{"formula": "amorphous InGaZnO4 of low density (4.75 g/cm³)", "case": "O atom (bonded to 3 In and 1 Zn; 2.71 Å from the defect) at an O vacancy (charge 0; the missing O was bonded to 3 In; nearest metals In at 1.8 Å, In at 1.9 Å, In at 2.3 Å, Ga at 3.2 Å and Zn at 3.6 Å)", "xc": "HSE06 on r2SCAN geometries", "remark": "such values missed their lab check; a learned potential made the glass; the sign means little, as η is near 1", "quadrupole coupling C_Q of ¹⁷O [MHz]": 2.10}